Simulation summary

Q: What does DFT-r2SCAN give for carbon at the [1-10] tilt Σ11 (113) symmetric coincidence-site-lattice grain boundary in FCC Rh (one solute atom per 0.84 nm²) (remark: this method missed its lab check)?
A: The segregation energy from an interstitial site in bulk Rh (negative if bound) (most stable site) is -0.30 eV.

Task: estimate the RPBE result for C at the Rh(111)‖3C-SiC(111) coincidence interface, SiC being Si-terminated (one solute atom per 0.75 nm², matched at 4:3 surface cells, rotated by 30°, SiC strained by 0.7% and 0.7%) (remark: not checked against measurements; an idealized interface, with no sites tried inside the SiC).
Answer: segregation energy from an interstitial site in bulk Rh (negative if bound) (most stable site) -0.36 eV

Task: estimate the DFT-r2SCAN result for C segregant at the Ti-terminated Rh(111)/TiN(111) coincidence interface (most stable interstitial site, one solute atom per 1.00 nm², matched at 16:13 surface cells, rotated by 13.9°, TiN strained by -0.4% and -0.4%) (remark: not checked against measurements; an idealized interface, with no sites tried inside the TiN).
Answer: segregation energy from an interstitial site in bulk Rh (negative if bound) -0.79 eV